{"compound": "ZrTi5NbBi", "space_group": "Amm2", "method": "PBEsol", "remark": "doubtful: the cell and its end members may not have kept one structure", "energy of mixing from Ti6NbBi and Zr6NbBi in the Amm2 structure [meV/atom]": 0.749}